## intermetallic AuAl₂ (space group #225), bound O–vacancy pair, with the vacancy on the Au site,
PBEsol on rescaled r2SCAN geometries results
remark: not checked against measurements
log10 of the vacancies per host atom needed to trap half of the O (100 °C): -26.5
log10 of the vacancies per host atom needed to trap half of the O (400 °C): -14.9
log10 of the vacancies per host atom needed to trap half of the O (800 °C): -9.5

## amorphous InGaZnO₄ with a low mass density of 4.75 g cm⁻³, O atom (neighbours In at 2.09 Å (which has 4 O), In at 2.10 Å (5 O), In at 2.14 Å (5 O); 2.46 Å from the defect) at an O vacancy holding one H (charge +1; as H on metal; the missing O was bonded to 3 In; nearest metals In at 1.9 Å, In at 2.1 Å, In at 2.1 Å, Zn at 3.2 Å and Zn at 3.4 Å)
LAK on r2SCAN geometries results
remark: such values missed their lab check; a learned potential made the glass
quadrupole coupling C_Q of ¹⁷O: 4.22 MHz
field-gradient asymmetry η: 0.39

## bare NiSi (010) substrate (Pnma axes, b < a, c), O atom (bonded to 2 Si of the surface) of reacted O3 (split into O (on Si) and 2 × O (on Ni and Si)), coverage 0.89 per nm²
r2SCAN ΔSCF on r2SCAN+rVV10 geometries results
remark: its lab check passed, but had no case like this; the thin slab distorts; the surface is metastable, as it has a lower form; other products may be lower
core-level O 1s binding energy (from the Fermi level, calibrated to one measured line): 530.44 eV

## WF₆ on the bare molybdenum (110) surface, coverage 0.89 per nm², intact
r2SCAN+rVV10 results
remark: partly dissociated, with a bond stretched by over 18%; at best metastable, as a reacted form is lower in r2SCAN+rVV10
deformation energy of the surface: 0.37 eV
deformation energy of the adsorbate: 6.43 eV
interaction energy of the deformed adsorbate and surface: -9.65 eV
nonlocal dispersion term of the adsorption energy: -0.60 eV

## gas-phase dissociative ionization e⁻ + Ru(CO)2(PMe3) → Ru(CO)(PMe3)⁺ + CO + 2 e⁻
B2GP-PLYP-D3(BJ)//ωB97X-D3(BJ) results
remark: not checked against measurements
thermochemical threshold energy at 0 K: 8.20 eV

## Ti(OMe)4 adsorbed on bare CoSi2(111), ending in a Si-Co-Si trilayer, coverage 0.91 per nm², intact
r2SCAN+rVV10 results
deformation energy of the surface: 0.14 eV
deformation energy of the adsorbate: 1.59 eV
interaction energy of the deformed adsorbate and surface: -4.63 eV
nonlocal dispersion term of the adsorption energy: -0.75 eV

## monoclinic HfO₂, Tiᵢ center, charge +3, spin 1/2, about C1 symmetry, nucleus: Ti with 6 O at 1.89 to 2.67 Å and 2 Hf at 2.57 to 2.69 Å, part of the defect and with the most spin
DD-PBE0 on HSE06 geometries results
remark: transition-metal guests' couplings missed their lab check; much of the isotropic part may be the PAW potential's error; the orbital term is left out, and may be large
isotropic ⁴⁷Ti hyperfine coupling a: 16.6 MHz

## polar orthorhombic (Pca21) HfO2 with Zr on 75% of the cation sites, with the dopants filling adjacent cation planes in turn, normal to the polar phase's c axis, stress-free, Zr24Hf8O64 cell
PBEsol results
remark: not checked against measurements
Hill bulk modulus: 212 GPa
Hill shear modulus: 106 GPa

## AlHCl(ads) → AlH(ads) + Cl(ads) on the Ni(111) surface
harmonic transition-state theory on optB88-vdW//rev-vdW-DF2 results
remark: the same calculation in rev-vdW-DF2 missed its lab check on barriers
log10 of the forward rate constant in s⁻¹ (200 °C): 11.2
log10 of the forward rate constant in s⁻¹ (300 °C): 11.4
log10 of the forward rate constant in s⁻¹ (400 °C): 11.5
log10 of the backward rate constant in s⁻¹ (300 °C, per site at unit coverages): 10.6

## F-43m SiGe containing 2.2×10²⁰ cm⁻³ of Ga_Si defects (0.926% of Si sites), ordered alloy, periodic array of neutral dopants, at the undoped r2SCAN lattice, no spin-orbit coupling
LAK on r2SCAN geometries results
remark: not checked against measurements
Fermi level below the valence band edge: 0.128 eV
Fermi level below the conduction band edge: 1.208 eV

## tetragonal TiPbO₃ (space group #99), Y_Pb center
r2SCAN results
Bader charge of the Y atom (defect charge +1): 2.29 e

## gallium nitride (GaN) (space group #186), ordered substitutional alloy with Al occupying 1/2 of the Ga sites, wurtzite structure, neutral GaAlN2 cell of symmetry P3m1, Al fills whole (0001) planes, in shear on (10-10) along [-12-10], other stresses relaxed
r2SCAN results
shortest Al-N distance (among the unstrained crystal's neighbours, at the highest stress): 1.88 Å
longest Al-N distance (among the unstrained crystal's neighbours, at the highest stress): 1.96 Å
shortest Ga-N distance (among the unstrained crystal's neighbours, at the highest stress): 1.91 Å
longest Ga-N distance (among the unstrained crystal's neighbours, at the highest stress): 1.98 Å

## vacuum-separated ZrO₂ (011) slab containing 8 cation planes and constructed from the non-centrosymmetric orthorhombic structure (space group Pca2_1), polar axis c, with 1 × (NH2⁻ added on the positive face and H⁺ added on the negative face) per 38 Å² cell
PBEsol on r2SCAN+rVV10 geometries results
remark: not checked against measurements; rough, as the bare film leaves this phase
energy change from the bare film (per pair of charges put on the faces, taking up NH3, negative if favorable): 0.020 eV

## C-substituted Pca2₁ Hf₀.₅Zr₀.₅O₂, 12.5% of cation sites, stress-free, one quasi-random Hf14Zr14C4O64 cell, single domain, axis 1 the long one and 3 along the polarization as counted from fluorite
HSE06 results
remark: not checked against measurements; functionals disagree widely
piezoelectric constant d33,f of a clamped film (along c): -1.22 pm/V

## alpha-quartz SiO₂ (space group #154), Ga_Si center, charge 0, spin 1/2, about C1 symmetry, nucleus: Si with 4 O at 1.60 to 1.63 Å, 3.53 Å from the atom with the most spin
PBEsol on HSE06 geometries results
remark: HSE06, which gave the structure, may spread the hole too far
net spin on the atom (in its Voronoi cell): 0.000 electrons

## bare Cu(111) surface, reaction Ta(NMe2)5 → Ta(NMe2)4* + NMe2* (Ta(NMe2)5 = pentakis(dimethylamido)tantalum), 0.88 nm² cell, gas at 10 Pa
transition-state theory on r2SCAN+rVV10 results
remark: this method missed its lab check on sticking probabilities; crowded by its periodic images; the product can fall back, so it assumes a further step that takes 1 s; with estimated vibrations
log10 of the net rate per site in s⁻¹, ignoring competing reactions (150 °C): -6.1
log10 of the net rate per site in s⁻¹, ignoring competing reactions (250 °C): -6.7
log10 of the net rate per site in s⁻¹, ignoring competing reactions (350 °C): -8.0
log10 of the net rate per site in s⁻¹, ignoring competing reactions (450 °C): -8.9

## wet-chemical oxidation of the Ge-H bond in a GeH₂(SiH₃)-H cluster representing SiGe by aqueous HO₂⁻, 3 further explicit waters, etchant at 1 mol/L, one-step oxidation
ωB97M-V/SMD//B3LYP-D4 results
remark: this method missed its lab check; probably too high, as this functional overestimates saddles with a long O-O bond
Gibbs energy of the transition state relative to the separated reactants (Ge-O forms, H-O forms, Ge-H breaks and O-O breaks, 25 °C): 137.7 kJ/mol

## SiF₃ adsorbed on the Si-terminated (112) surface of tetragonal MoSi₂ precovered with Si at 7.3 nm⁻², 1.24 nm² cell
rev-vdW-DF2 results
remark: the surface itself rearranges; the layer rearranges into a lower form than its reference; the search may have missed a lower arrangement of the layer
net Bader charge on the adsorbate: -0.27 e
work function change on adsorption: 0.29 eV
highest harmonic wavenumber of the adsorbate: 900 cm-1

## Si (space group Fd-3m), recoiling Si atom, bonded to 4 Si, 144-atom cell at 0 K, kicked about 3° off [311], 32° from pointing at a bonded neighbour, on a line that passes 1.2 Å from the Si atom 2.0 Å ahead
r2SCAN molecular dynamics results
remark: not checked against measurements; the damage lies in a narrow window, as a stronger kick left none; may be too low, as the damage wasn't relaxed; from the kinematics of one head-on collision with a free atom
minimum H ion energy to give the threshold recoil (for any lasting damage): 85.2 eV
minimum He ion energy to give the threshold recoil (for any lasting damage): 26.1 eV
minimum B ion energy to give the threshold recoil (for any lasting damage): 14.2 eV
minimum F ion energy to give the threshold recoil (for any lasting damage): 11.8 eV
minimum Ar ion energy to give the threshold recoil (for any lasting damage): 11.8 eV
minimum As ion energy to give the threshold recoil (for any lasting damage): 14.4 eV

## an adlayer of atomic C on Al/Rh-terminated RhAl(110), 1.01 nm² cell
optB88-vdW//rev-vdW-DF2 results
remark: not checked against measurements; the surface itself rearranges; at best metastable in rev-vdW-DF2
mean formation energy per adsorbate (7.9 per nm², against CH4(g) and H2(g)): 3.28 eV
mean formation energy per adsorbate (10.9 per nm², against CH4(g) and H2(g)): 3.43 eV
mean formation energy per adsorbate (11.9 per nm², against CH4(g) and H2(g)): 3.54 eV

## rutile-structured TiO₂ with 2 aluminum substituted for titanium and 1 missing oxygen atom per 8 formula units, lowest arrangement found, (110) film strained 50% of the way to the lattice of RuO2, space group Cm, the ideal rutile cell's axes a ≤ b, single domain at 0 K and fixed strain
LDA results
remark: the same calculation in r2SCAN+rVV10 missed its lab check; r2SCAN+rVV10 missed a lab check of how strain shifts anatase's soft mode; undoped rutile TiO2 comes out much too soft
polarization induced by 1 MV/cm (normal to the film, in the softer sense): 3.19 μC/cm²
energy density stored at 1 MV/cm (normal to the film, in the softer sense): 1.64 J/cm³

## sapphire (Al₂O₃), Oᵢ center, net spin 1 μB at charge -1 and 0 μB at charge -2
HISS results
remark: one charge is never the lowest (negative U); this method missed its lab check
transition level above valence band (-1/-2): 4.32 eV
transition level below conduction band (-1/-2): 5.13 eV

## niobium boride (Nb₃B₄) (space group #71), r2SCAN structure, axes a < b < c
r2SCAN with spin–orbit coupling results
product ρλ of resistivity and mean free path (constant mean free path, along a): 8.82 ×10⁻¹⁶ Ω m²
product ρλ of resistivity and mean free path (constant mean free path, along b): 11.0 ×10⁻¹⁶ Ω m²
product ρλ of resistivity and mean free path (constant mean free path, along c): 12.7 ×10⁻¹⁶ Ω m²
product ρλ of resistivity and mean free path (constant mean free path, from the conductivity's mean over directions): 10.6 ×10⁻¹⁶ Ω m²

## the gas-phase dissociation SiMe(OMe)3 → Si(OMe)3 + CH3
ωB97M-V//ωB97X-D3(BJ) results
remark: not checked against measurements
bond dissociation energy at 0 K: 4.23 eV